{"formula": "bare, unpassivated (0001) surface of the α polymorph of Al₂O₃", "case": "F atom (bonded to Xe) of intact adsorbed XeF2, adsorbed at a surface density of 0.73 × 10¹⁴ per cm²", "xc": "r2SCAN+rVV10", "remark": "at best metastable, as a reacted form is lower", "bond length F-Xe [Å]": 1.95, "height above the adsorbate-free surface's top heavy atom [Å]": 3.2}